[optB86b-vdW on r²SCAN geometries] Al3Ti (space group #139), vanadium diffusing by the vacancy mechanism, begun from V on an Al site and an Al vacancy, lowest pair configuration with V relocated to an Ti site: magnetic moment of V (in the lowest state) = 0 μB